Simulation summary

formula	system	method	remark	defect-induced band shift relative to the Fermi level in cation plane 1 [eV]	defect-induced band shift relative to the Fermi level in cation plane 2 [eV]	defect-induced band shift relative to the Fermi level in cation plane 3 [eV]	defect-induced band shift relative to the Fermi level in cation plane 4 [eV]	defect-induced band shift relative to the Fermi level in cation plane 5 [eV]	defect-induced band shift relative to the Fermi level in cation plane 6 [eV]
a shorted capacitor of polar (Pca21) Hf0.5Zr0.5O2 (001) between Ti-ended TiN(111) electrodes	8 cation planes thick, ordered alloy, rock-salt TiN strained to fit the film, abrupt single-domain model, polarization counted from cubic fluorite, polarized from bottom to top, with one added O atom between cation planes 1 and 2 from the bottom, one per 79 Å², neutral cell, planes counted from the interface that the polarization points away from	r²SCAN+rVV10	not checked against measurements; the film became distorted at an interface	0.18	0.41	0.43	0.45	0.34	0.20